Calculated properties

solid Fe(C5Me5)(C11H11) (C11H11 has SMILES Cc1ccc(C)[c-]2cccc12), P21/c molecular crystal with 4 formula units in the primitive unit cell by rev-vdW-DF2 -> Fe-C bond length (avg.) 2.046 angstrom, closest intermolecular C···H contact 2.63 angstrom, smallest intermolecular H–H separation 2.26 angstrom, smallest intermolecular C–C separation 3.44 angstrom